DFT results

Formula  System  Method  Remark  Co 2p3/2 binding energy (referenced to the Fermi level, calibrated to one measured line) [eV]
(111)-oriented CoSi₂ with a bare surface ending in the atomic planes Si, Co, Si  surface Co atom (bonded to 7 Si, and to Hf of the adsorbate; 0.6 Å below the adsorbate-free surface's top heavy atom; one of 3 alike) beside intact adsorbed Hf(NEtMe)4, coverage 0.91 per nm²  RPBE ΔSCF on r2SCAN+rVV10 geometries  its lab check passed, but had no case like this; its calibration, in a metal, may not carry over  778.44
clean Co(0001)  surface Co atom (bonded to 9 Co, and to 2 C of the adsorbate; 0.1 Å above the adsorbate-free surface's top heavy atom; one of 2 alike) beside reacted MgCp2 (split into C5H5Mg (on Co) and C5H5 (on Co)), coverage 1.19 per nm²  PBEsol ΔSCF on r2SCAN+rVV10 geometries  its lab check passed, but had no case like this; its calibration, in a metal, may not carry over; other products may be lower; about the mean of a spin-split line  778.20